First-principles data

Na2Au2TeSe (P4mm), at 1 GPa by PBE => calculated Eg 0.00 eV
Mn2PbSn2 (Cmce, orthorhombic) by PBE => formation enthalpy 0.19 eV per atom
YGa6 (Pm-3m) by PBEsol => formation enthalpy 0.48 eV per atom
CdZnS2 (P-6m2, hexagonal) by rev-vdW-DF2 => volume per atom 25.8 Å3/atom
MoSeTe (P-6m2, hexagonal) by r2SCAN (remark: doubtful: it includes the strain energy of another functional's geometry) => formation enthalpy -0.49 eV per atom
MgZnO2 (Cm, monoclinic), uniaxial strain ε = +1.5% along [001] by r2SCAN (remark: doubtful: it includes the strain energy of another functional's geometry) => E(ε) − E(0) 2.805 meV atom⁻¹
KGaSe2 (I-42d, tetragonal) by PBE+D3(BJ) => calculated minimum direct energy gap 1.813 eV
MgCd2 (C2/m), +2% biaxial strain in the (001) plane, other dimensions held by PBE => N(E) within ~0.2 eV of EF 0.300 states/eV per atom
Sn2CGe (P3m1, trigonal) by PBEsol => N(E) within ~0.2 eV of EF 0.365 states/eV per atom
ScTi2V (Pmm2) by PBE => calculated Eg 0.00 eV
Sn3Ge7 (R3m, rhombohedral) by SCAN => calculated Eg 0.00 eV
HfSiC2 (P63mc, hexagonal), under biaxial strain of +0.5% in the (0001) plane by HSE06@PBE => calculated Eg 1.89 eV
Mn2SSe (C2/m, monoclinic), uniaxially strained by +1.6% along [001], zero transverse strain by PBEsol => magnetic moment per atom 0.00 μB per atom
lanthanum yttrium oxide (LaYO3) (P-3m1, trigonal) by PBEsol => wavenumber of the lowest-lying optical phonon at the Brillouin zone centre (negative if imaginary) 72.21 cm^-1, average high-frequency dielectric constant 4.717, zero-frequency electronic refractive index (directional average) 2.172, signed birefringence (nε − nω) -0.034
SrFI (P4/nmm, tetragonal) by SevenNet-0 (machine-learned potential) (remark: doubtful: it relaxed to a cell whose proportions differ from the given one's by over 8%) => volume per atom 29.9 Å3/atom
germanium dioxide (GeO2) (C2/c, monoclinic), under biaxial strain of -0.8% in the (001) plane by PBE => lattice constant a 9.167 Å, b 5.024 Å, unit-cell parameter c 9.280 Å, crystallographic density Dx 3.544 g/cm^3, ⟨dNN⟩ 1.750 Å, shortest Ge–X distance (X in the first shell) 1.735 Å; vs lab value: unstrained GeO2 (phase not stated): density 4.3 g/cm³